Ag5Au(10-10) in P-62m, t_film = 4.3 Å | PBEsol (remark: doubtful) | DOS within ~0.2 eV of EF: 0.340 states/eV per atom
RuI3 in R-3 | r²SCAN+rVV10 | DOS within ~0.2 eV of EF: 1.178 states/eV per atom
RhPdZnGa in P4mm, (110) surface, 10.7 Å film | LDA | DOS within ~0.2 eV of EF: 0.326 states/eV per atom
Pd3Ta(10-11) in P63/mmc, t_film = 13.2 Å | r2SCAN | DOS within ~0.2 eV of EF: 0.468 states/eV per atom
SnC(11-20) in R-3m, t_film = 3.5 Å | LDA | DOS within ~0.2 eV of EF: 0.483 states/eV per atom
Zr3In2Al in P4/mmm, (110) surface, 6.5 Å film | HSE06 | DOS within ~0.2 eV of EF: 0.801 states/eV per atom
Ir8Mo(100) in I4/mmm, t_film = 8.1 Å | SG4 | DOS within ~0.2 eV of EF: 1.037 states/eV per atom
VMoP2 in P-3m1 | PBEsol | DOS within ~0.2 eV of EF: 0.438 states/eV per atom | mean Fermi speed: 3.992 10⁵ m/s | VRH shear modulus G: 151.7 GPa | isotropic Young's modulus in the Voigt–Reuss–Hill (VRH) scheme: 368.0 GPa | elastic modulus C11: 327.0 GPa | elastic modulus C12: 109.0 GPa
WRu5 in P-62m, (10-10) surface, 16.3 Å film | HSE06 | DOS within ~0.2 eV of EF: 0.773 states/eV per atom
Sc3Y4(101) in I4/mmm, t_film = 10.2 Å | r2SCAN | DOS within ~0.2 eV of EF: 1.629 states/eV per atom
PdTe5 in P2/m, (100) surface, 20.3 Å film | r2SCAN | DOS within ~0.2 eV of EF: 0.466 states/eV per atom
Au2RhSc in I-4m2 | BLYP | DOS within ~0.2 eV of EF: 0.419 states/eV per atom | mean Fermi speed: 4.928 10⁵ m/s
Mo4VGe3(101) in I4/mcm, t_film = 8.7 Å | PBEsol | DOS within ~0.2 eV of EF: 0.753 states/eV per atom
CaZrP in P4/nmm | PBEsol | DOS within ~0.2 eV of EF: 0.354 states/eV per atom
Nb2AuC in R3m, (11-20) surface, 9.4 Å film | HSE06 | DOS within ~0.2 eV of EF: 0.437 states/eV per atom
post-perovskite IrCaO3 | HSE06 (remark: doubtful) | DOS within ~0.2 eV of EF: 0.143 states/eV per atom | largest local magnetic moment (spin contribution): 0.548 μB